DFT results

Crystal & Symmetry & System & Method & Remark & Result \\
\hline
Sn3ZnIr4Sr2 & P-4m2, No. 115 & V_{Ir}^0 defect (site 2 of 3), 30-atom supercell, referenced to the pure elements & BEEF-vdW & doubtful: it includes the strain energy of another functional's geometry & energy of formation 0.4 eV \\
Hf3Zr6N & Cmc21 & (010) surface, 8.4 Å film & HSE06 hybrid DFT & doubtful: it includes the strain energy of another functional's geometry & surface energy 1.9 J m⁻² \\
Ru4NbTi3 & P4/mmm, No. 123 & (110) slab, 8.7 Å thick film & DFT (PBEsol) & - & density of states N(E) averaged over approximately E_F ± 0.2 eV 0.714 states/eV per atom \\
ZnSc6Te2 & P-62m, No. 189 & - & DFT (PBEsol) & - & c33 115.4 GPa; c44 60.88 GPa; polycrystalline Poisson's ratio ν (Hill average) 0.238; longitudinal sound velocity v_l (polycrystalline) 5.295 km/s; shear sound speed (polycrystalline) 3.103 km/s; θ_D from the mean sound velocity 368.4 K \\
SnY3Te2 & C2/c, No. 15 & P_{Te} defect (site 2 of 2), substituted fraction x = 1/12 & HSE06 hybrid DFT & - & energy of substitution -0.4 eV \\
RhHfP & P31m, No. 157 & V_{P}^0 defect (next to 6 Hf and 3 Rh), 27-atom supercell, referenced to the pure elements & PET-MAD-S 1.6 (machine-learned potential) & - & energy of formation 4.1 eV \\
MgCN2 & R-3m & Zr substituting for Mg, 1 in 16 & r2SCAN meta-GGA & - & unit-cell edge length a 3.262 Å; c lattice constant 14.23 Å; avg. dopant–NN distance (6 neighbors) 2.289 Å; relative change in volume per atom 1.185 % \\
HfZr2TaN4 & P3m1 & neutral Ta vacancy, 32-atom cell & r²SCAN+SOC & - & density of states N(E) averaged over approximately E_F ± 0.4 eV 0.299 states/eV per atom \\